DFT results

According to rev-vdW-DF2, an ordered monolayer of the aminosilane C15H35NOSi (O-H* + R-SiMe2(NMe2) → O-SiMe2R* + HNMe2, R = 11-hydroxyundecyl) on hydroxylated α-Al2O3(0001), with 15.3 bridging OH per nm² (3.41 molecules per nm², 2 per cell) (remark: not checked against measurements) has a reaction energy per molecule (from the uncoated surface and the gas, negative if favourable) of -0.24 eV and a reaction energy per area (from the uncoated surface and the gas, negative if favourable) of -0.8 eV/nm².
At the BEEF-vdW on rev-vdW-DF2 geometries level, an ordered monolayer of the aminosilane C10H12F5NSi (O-H* + R-SiMe2(NMe2) → O-SiMe2R* + HNMe2, R = pentafluorophenyl) on 4H-SiC(0001), with one OH on each top Si atom (3.05 molecules per nm², 2 per cell) (remark: not checked against measurements; on the hexagonally stacked one of this polytype's two terraces) shows a reaction energy per molecule (from the uncoated surface and the gas, negative if favourable) of 0.88 eV.